transition-state theory on r²SCAN+rVV10 gives diethylzinc adsorbed on a full inhibitor layer of aniline (bound by aniline + OH* → C6H6N* + H2O; 4.2 per nm²) on OH-terminated amorphous HfO2 (6.7 OH nm⁻²) (1.19 nm² cell) (remark: not checked against measurements; one patch of a glass that a learned potential made; with estimated vibrations) an Arrhenius activation energy of molecular desorption at 250 °C of 0.51 eV, a log10 of the prefactor of molecular desorption in s⁻¹ at 250 °C of 17.0, a log10 of the rate constant for non-dissociative desorption in s⁻¹ at 150 °C of 10.9, a log10 of the rate constant for non-dissociative desorption in s⁻¹ at 250 °C of 12.1 and a log10 of the rate constant for non-dissociative desorption in s⁻¹ at 350 °C of 12.9.
transition-state theory on optB88-vdW//r²SCAN+rVV10 predicts that H2O adsorbed on a full inhibitor layer of butanoic acid (bound by nPrCOOH → C4H7O2* + ½ H2; 6.3 per nm²) on bare Ru(0001) surface (1.57 nm² cell) (remark: r2SCAN+rVV10 missed its lab check on layers' densities and losses; includes a rearrangement of the surface) has an Arrhenius activation energy of molecular desorption at 250 °C of 0.70 eV, a log10 of the rate constant for non-dissociative desorption in s⁻¹ at 150 °C of 9.0, a log10 of the rate constant for non-dissociative desorption in s⁻¹ at 250 °C of 10.6, a log10 of the rate constant for non-dissociative desorption in s⁻¹ at 350 °C of 11.6 and a log10 of the rate constant for non-dissociative desorption in s⁻¹ at 450 °C of 12.4.
transition-state theory on optB88-vdW//r²SCAN+rVV10 predicts that WF6 adsorbed on a full inhibitor layer of acetylacetone (enol) (bound by Hacac → C5H7O2* + ½ H2; 2.7 per nm²) on bare W(110) surface (1.48 nm² cell) (remark: not checked against measurements; the adsorbed precursor is ionized, so this holds only at about one per cell; with estimated vibrations) has an Arrhenius activation energy of molecular desorption at 400 °C of 0.69 eV, a log10 of the rate constant for non-dissociative desorption in s⁻¹ at 250 °C of 8.8, a log10 of the rate constant for non-dissociative desorption in s⁻¹ at 400 °C of 10.3 and a log10 of the rate constant for non-dissociative desorption in s⁻¹ at 550 °C of 11.3.
transition-state theory on optB88-vdW//r²SCAN+rVV10 gives H2 adsorbed on a full inhibitor layer of CF3COOH (bound by CF3COOH + OH* → C2O2F3* + H2O; 3.4 per nm²) on OH-terminated amorphous SiO2 (4.1 OH nm⁻²) (1.45 nm² cell) (remark: r2SCAN+rVV10 missed its lab check on layers' densities and losses; one patch of a glass that a learned potential made; the slab has a lower form) an Arrhenius activation energy of molecular desorption at 250 °C of 0.07 eV, a log10 of the rate constant for non-dissociative desorption in s⁻¹ at 150 °C of 11.8, a log10 of the rate constant for non-dissociative desorption in s⁻¹ at 250 °C of 11.9, a log10 of the rate constant for non-dissociative desorption in s⁻¹ at 350 °C of 12.0 and a log10 of the rate constant for non-dissociative desorption in s⁻¹ at 450 °C of 12.1.